DFT results

With HSE06, we obtain for orthorhombic zirconium(IV) nitride(001) surface (terminated by N over N, Zr and Zr, from the bulk band edges) an ionisation energy of 5.97 eV.

With HSE06, we obtain for Ag2AlAsSe4(110) surface in I-4 (terminated by AgAlSe2 over Se, from the bulk band edges) an ionisation energy of 5.53 eV.

Calculations on the (40-1) surface of CoZr2S4 in Cm (ending in CoS2 over Co, from the bulk band edges) with r2SCAN yield an ionisation energy of 4.20 eV.

Calculations on CaLaFe2O6(100) surface in Pmn2_1 (terminated by 2 O over 2 Fe, from the bulk band edges) with HSE06 yield an ionisation energy of 6.08 eV.

Calculations on lanthanum fluoride molybdate(11-1) surface in C2/m (terminated by O over MoO and O, from the bulk band edges) with r2SCAN yield an ionisation energy of 9.26 eV.

Calculations on Zn2Sn2SbP3(100) surface in C2 (terminated by a half layer of SbP over Sn, from the bulk band edges) with HSE06 yield an ionisation energy of 5.21 eV.

With HSE06, we obtain for cubic perovskite strontium metasilicate(211) surface (terminated by a half layer of O over SrSiO, from the bulk band edges) an ionisation energy of 7.09 eV.

Calculations on the (10-10) surface of Ce2N2Se in P-3m1 (ending in half a plane of Se over CeN, from the bulk band edges) with HSE06 yield an ionisation energy of 5.71 eV.

Calculations on BaSeF(110) surface in C2/m (terminated by Ba over F, from the bulk band edges) with HSE06 yield an ionisation energy of 4.38 eV.

Calculations on BaSr2Y6O12(10-10) surface in P-6 (terminated by O over O and Sr, from the bulk band edges) with r2SCAN yield an ionisation energy of 5.51 eV.

Calculations on orthorhombic Ni4Nb2O9(101) surface in Pbcn (terminated by O (out of 5 O) over O, Ni, 4 O (out of 5 O), Nb, Ni, Ni2Nb, 6 O, Ni2Nb, Ni, Nb and 5 O, from the bulk band edges) with r²SCAN+U yield an ionisation energy of 7.07 eV.

With HSE06, we obtain for La3Os2O10(111) surface in C2/m (terminated by a half layer of O over O, O, La, OsO, O and O, from the bulk band edges) an ionisation energy of 5.78 eV.

With HSE06, we obtain for HgCdS2(01-18) surface in R3m (terminated by HgS (out of HgCdS2) over HgCdS2, from the bulk band edges) an ionisation energy of 6.47 eV.

With r2SCAN, we obtain for silver plumbite(20-1) surface in C2/c (terminated by a half layer of PbO2 over 2 Ag, from the bulk band edges) an ionisation energy of 5.48 eV.

Calculations on the (100) surface of Sr2BN2Cl in Pnma (ending in Cl over Sr, from the bulk band edges) with r2SCAN yield an ionisation energy of 4.23 eV.

Calculations on cubic zirconium vanadate(100) surface in Pa-3 (terminated by O over V, from the bulk band edges) with HSE06 yield an ionisation energy of 9.94 eV.

Calculations on the (001) face of tellurite (tellurium dioxide) (terminated by a half layer of Te over a half layer of O, a half layer of O, a half layer of Te and Te, from the bulk band edges) with r²SCAN+rVV10 yield an ionisation energy of 5.36 eV.

With r2SCAN, we obtain for the (110) surface of ZnSiAsP in I212121 (ending in ZnSiAs2 over ZnSiP2, from the bulk band edges) an ionisation energy of 5.39 eV.

With r2SCAN, we obtain for the (101) surface of Y2Be2GeO7 in P-421m (ending in Y over O, from the bulk band edges) an ionisation energy of 6.78 eV.

With HSE06, we obtain for hafnium silicate(110) surface in I4_1/amd (terminated by 2 O over HfSi, from the bulk band edges) an ionisation energy of 9.43 eV.

With HSE06, we obtain for the (10-14) surface of LaZnAsO in R-3m (ending in ZnO over LaAs, from the bulk band edges) an ionisation energy of 4.05 eV.

Calculations on chalcopyrite MgSnAs2(101) surface (terminated by a half layer of As over Mg, As and Sn, from the bulk band edges) with HSE06 yield an ionisation energy of 4.90 eV.

Calculations on the (100) surface of K2PtBr4 in P4/mmm (ending in half a plane of K over 2 Br, from the bulk band edges) with HSE06 yield an ionisation energy of 5.21 eV.

Calculations on BaSnS3(011) surface in Pnma (terminated by Ba over S, from the bulk band edges) with HSE06 yield an ionisation energy of 5.58 eV.

Calculations on the (21-30) surface of ScF3 in P6/mmm (ending in half a plane of ScF over F, from the bulk band edges) with r2SCAN yield an ionisation energy of 10.58 eV.

Calculations on the (001) surface of CuAlS2 in P-4m2 (ending in half a plane of Cu over S, from the bulk band edges) with HSE06 yield an ionisation energy of 5.42 eV.

Calculations on the (010) face of BiCoO(AsO4) in P-1 (terminated by a half layer of O over Co, from the bulk band edges) with r²SCAN+U yield an ionisation energy of 6.78 eV.

Calculations on MgHg2Cd2Te5(100) surface in I-4m2 (terminated by MgHg2Cd2Te5 over MgHg2Cd2Te5, from the bulk band edges) with r²SCAN+rVV10 yield an ionisation energy of 5.34 eV.

With HSE06, we obtain for Cu2MnGeS4(120) surface in Pmn2_1 (terminated by CuS over MnS and S, from the bulk band edges) an ionisation energy of 5.71 eV.

Calculations on the (110) surface of ZnP2 in Pna21 (ending in Zn over ZnP2, from the bulk band edges) with r2SCAN yield an ionisation energy of 5.17 eV.

Calculations on the (10-11) surface of Ba6Ni5O15 in R32 (ending in O over BaO, from the bulk band edges) with HSE06 yield an ionisation energy of 5.10 eV.

With HSE06, we obtain for the (010) surface of Ca5Ga2Sb6 in Pbam (ending in Sb over Ga, from the bulk band edges) an ionisation energy of 3.68 eV.